DFT results

Within PBEsol ΔSCF on r2SCAN+rVV10 geometries, an O atom (in C5H7O2; bonded to C, and to Hf of the surface; accepting an H bond from O; one of 2 alike) of reacted acetylacetone (enol) (split into C5H7O2 (on Hf) and H (on O)) on hydroxylated m-HfO2(-111) with terminal and bridging OH coverages of 2.3 and 2.3 nm⁻² (coverage 0.76 per nm²) (remark: its lab check passed, but had no case like this; other products may be lower) is found to have a core-level O 1s binding energy (from the vacuum level of the adsorbate-free surface, calibrated to one measured line) of 536.81 eV and a core-level O 1s binding-energy shift (relative to the substrate's own line) of 1.46 eV.
A surface O atom (bonded to H, and to Si of the adsorbate; accepting an H bond from O, donating an H bond to O; 0.9 Å above the adsorbate-free surface's top heavy atom) beside reacted SiH2 (turned into H3OSi (with OH from the slab, on Si)) on α-cristobalite SiO2(101) with 4.9 single silanols per nm² (coverage 0.61 per nm²) was studied in r2SCAN ΔSCF on r2SCAN+rVV10 geometries (remark: its lab check passed, but had no case like this; other products may be lower), where its core-level O 1s binding energy (from the vacuum level of the adsorbate-free surface, calibrated to one measured line) equals 538.17 eV, its core-level O 1s binding-energy shift (relative to the substrate's own line) equals 0.20 eV, its initial-state part of the O 1s shift (relative to the substrate's own line) equals 0.01 eV and its final-state (screening) part of the O 1s shift (relative to the substrate's own line) equals 0.19 eV.
A surface O atom (bonded to Ti, and to Hf of the adsorbate; accepting an H bond from O; 0.1 Å above the adsorbate-free surface's top heavy atom) beside reacted Hf(NMe2)4 (turned into C8H25HfN4 (with H from the slab, on O and Ti)) on hydroxylated anatase TiO2(001) surface (4.7 terminal OH/nm²) (coverage 0.78 per nm²) was studied in PBEsol ΔSCF on r2SCAN+rVV10 geometries (remark: its lab check passed, but had no case like this; the real surface's full reconstruction is left out; other products may be lower), where its core-level O 1s binding energy (from the vacuum level of the adsorbate-free surface, calibrated to one measured line) equals 535.58 eV and its core-level O 1s binding-energy shift (relative to the substrate's own line) equals -0.11 eV.
Within r2SCAN ΔSCF on r2SCAN+rVV10 geometries, a surface O atom (bonded to H and 2 Al, and to Al of the adsorbate; 0.1 Å above the adsorbate-free surface's top heavy atom) beside the adsorbed product of the step O-H* + O-AlMeCl* → (O)2AlCl* + CH4 (earlier: AlMe2Cl monomer binds at O-H and loses Me as CH4) on hydroxylated α-Al2O3(0001), with 15.3 bridging OH per nm² (coverage 0.73 per nm²) (remark: its lab check passed, but had no case like this; the product may have lower forms) is found to have a core-level O 1s binding energy (from the vacuum level of the adsorbate-free surface, calibrated to one measured line) of 537.29 eV, a core-level O 1s binding-energy shift (relative to the substrate's own line) of 3.05 eV, an initial-state part of the O 1s shift (relative to the substrate's own line) of 2.26 eV and a final-state (screening) part of the O 1s shift (relative to the substrate's own line) of 0.79 eV.